Compound	Space group	System	Theory	Work function [eV]
In4Cu2Au	C2/m, #12	(100) surface plane, thickness t = 10.7 Å	r2SCAN+SOC	4.27